Calculated properties

Compound & Case & Theory & Remark & Result \\
\hline
Mo(110) (clean surface) & reaction AlEt3 → AlEt2* + Et* (AlEt3 = triethylaluminium) at a full inhibitor layer of (dimethylamino)trimethylsilane (bound by SiMe3(NMe2) → SiC5H14N* + ½ H2; 2.0 per nm²), lateral cell area 1.54 nm², under 10 Pa of gas & transition-state theory on optB88-vdW//r2SCAN+rVV10 & not checked against measurements; the inhibitors move aside, over an unknown barrier; with estimated vibrations & log10 of the net turnover frequency in s⁻¹ at 150 °C, neglecting competing reactions 4.4; log10 of the net turnover frequency in s⁻¹ at 250 °C, neglecting competing reactions 1.6; log10 of the net turnover frequency in s⁻¹ at 350 °C, neglecting competing reactions -1.1 \\
O dangling bond (backed by one Al) with F in place of the O near the interface of amorphous Al2O3 on monolayer MoS2 & depth in a-Al$_2$O$_3$ = 0.3 Å, relative to interface 2 & HISS & one site in one model; shallow levels aren't counted & lowest-energy charge state throughout the monolayer MoS$_2$ gap 0.00 e \\
a-Si$_3$N$_4$ surface bearing 4.3 NH$_2$ groups and 4.3 NH groups per nm² & reaction RuO4 → RuO4* (in which the surface's Si-N bond parts) at a full inhibitor layer of CF3COOH (bound by CF3COOH + NH2* → C2O2F3* + NH3; 3.4 per nm²), less one molecule per cell,, lateral cell area 1.16 nm², under 10 Pa of gas & transition-state theory on rev-vdW-DF2//r2SCAN+rVV10 & not checked against measurements; a lower path may exist; a structure isn't fully relaxed; from a constrained structure, not a true saddle; its edge-sharing tetrahedra may be unusually reactive; one patch of a glass that a learned potential made; the final products' energy is unknown; the slab has a lower form; with estimated vibrations & log10 of the net turnover frequency in s⁻¹ at 150 °C, neglecting competing reactions -50.3; log10 of the net turnover frequency in s⁻¹ at 250 °C, neglecting competing reactions -40.5; log10 of the net turnover frequency in s⁻¹ at 350 °C, neglecting competing reactions -33.9 \\
Al$_2$O$_3$-on-germanium system with (001) substrate orientation & Al atom (bonded to 4 O at 1.74 to 1.79 Å; 4.9 Å into the amorphous Al2O3 from the interface) in a stack & PBEsol ΔSCF on HSE06 geometries & atoms' shifts narrowly missed their lab check; one small model of the interface; the frozen core made Al's shifts 12% off in test molecules & Al 2p core-level shift with respect to the mean binding energy in the a-Al$_2$O$_3$ interior -0.02 eV; Al 2p binding-energy shift in the initial-state approximation, referenced to the mean line inside the amorphous Al$_2$O$_3$ layer 0.00 eV; Al 2p binding-energy shift due to final-state effects (reference: average line inside the amorphous Al$_2$O$_3$ film) -0.02 eV \\